| Compound | System | Functional | Remark | ¹¹⁵In hyperfine tensor average (A_xx + A_yy + A_zz)/3 [MHz] | ¹¹⁵In hyperfine coupling tensor principal component (smallest in magnitude) [MHz] | Intermediate-magnitude principal value of the ¹¹⁵In hyperfine tensor [MHz] | ¹¹⁵In hyperfine coupling tensor principal component (largest in magnitude) [MHz] |
|---|---|---|---|---|---|---|---|
| a-InGaZnO4 model prepared by cooling at 270 K/ps | In atom (neighbours O at 2.06, 2.11, 2.20, 2.20, 2.44 and 2.45 Å; nearest metal Zn at 2.98 Å; 2.29 Å from the defect) at an O vacancy (charge +1; the missing O was bonded to 1 In, 1 Ga and 2 Zn; nearest metals Ga at 1.8 Å, Zn at 2.1 Å, In at 2.3 Å, Zn at 2.7 Å and Ga at 3.5 Å) | DFT (r2SCAN) | not checked against measurements; a learned potential made the glass; it may ionize in a larger cell; this method's Ga and In couplings were 30 to 70% too small in two measured radicals; the isotropic part lacks core polarization; this form is never the stable one in HSE06 | 141 | 134 | 135 | 155 |